{"compound": "Sb8TeS11", "system": "sheet", "method": "LDA", "E_mix (reference: Sb2Te3 and Sb2S3 sheets of the same type) [meV/atom]": 18.09}